Computed values

r2SCAN+rVV10 run on GaAlSb2 (11-20) (space group R3m), GaAlSb2 termination above GaAlSb2, from the bulk band edges finished: E_vac − E_VBM = 4.86 eV
r2SCAN with HSE06 band edges run on corundum-type In2S3, S-site P (P_S), in the growth regime where the defect forms most readily (remark: further charges may be stable) finished: ΔE_f(q = +3) with the Fermi energy at the VBM = -1.98 eV, ΔE_f(q = +1) with the Fermi energy at the VBM = -0.02 eV, ΔE_f(q = -1) with the Fermi energy at the VBM = 2.52 eV
r2SCAN with HSE06 band edges run on GaAl3P4 (space group P-43m), vacancy on the P sublattice (V_P), in the growth regime where the defect forms most readily (remark: further charges may be stable) finished: ΔE_f(q = +3) with the Fermi energy at the VBM = 1.13 eV, ΔE_f(q = +2) with the Fermi energy at the VBM = 1.55 eV, ΔE_f(q = +1) with the Fermi energy at the VBM = 1.93 eV, ΔE_f(q = 0) with the Fermi energy at the VBM = 3.48 eV, ΔE_f(q = -1) with the Fermi energy at the VBM = 5.10 eV, ΔE_f(q = -2) with the Fermi energy at the VBM = 7.66 eV
HSE06 hybrid DFT run on InGaAlSb3 (space group Imm2), Al-site Mg (Mg_Al) finished: (0/-) charge transition level above the VBM = 0.02 eV, (0/-) charge transition level below the CBM = 0.93 eV